Simulation summary

- BaMg4Cu (Pmma): r²SCAN bulk modulus B 29 GPa
- monoclinic CuKTeBr$_6$ (C2): r²SCAN+rVV10 energy above the convex hull 70 meV atom⁻¹, E$_{coh}$ 2.53 eV atom⁻¹, calculated density 3.99 g/cm³, ΔE$_f$ with SOC -0.700 eV atom⁻¹